Tl2ZrF6 in P-3m1 was studied in r2SCAN, where its net moment equals 0.00 μB/atom. trigonal Tc3Nb3Na2Te6 in P31 was studied in r2SCAN+rVV10, where its net moment equals 0.00 μB/atom. Within r2SCAN+U, orthorhombic BiNiO3 in Pnma is found to have a net moment of 0.00 μB/atom. tetragonal Pr2O2Te in I4/mmm was studied in PBE (remark: 4f moments left out), where its net moment equals 0.00 μB/atom. Within r2SCAN, RbO3 in I4/mcm is found to have a net moment of 0.00 μB/atom. Within r2SCAN, Rb3Cr2H9 in R3m is found to have a net moment of 0.00 μB/atom. Within r2SCAN, orthorhombic Rh4YNaB4 in F222 is found to have a net moment of 0.00 μB/atom. MgThTeO6 in P312 was studied in r2SCAN, where its net moment equals 0.00 μB/atom.